CrGeTe₂ (100) in #58, t_film = 13.6 Å by PET-OMat-S (machine-learned potential) -> surface energy 0.24 J/m²
MgTa₂O₆ (001) in #136, t_film = 13.8 Å by PBE (remark: doubtful: it includes the strain energy of another functional's geometry) -> surface energy 2.01 J/m²
SrCa₄S₅ (112̄0) in #166, t_film = 8.1 Å by SevenNet-l3i5 (machine-learned potential) -> surface energy 0.84 J/m²
MoGeO4 in Cmmm, (010) surface, 6.7 Å film by PBE (remark: not the ground state) -> surface energy 0.74 J/m²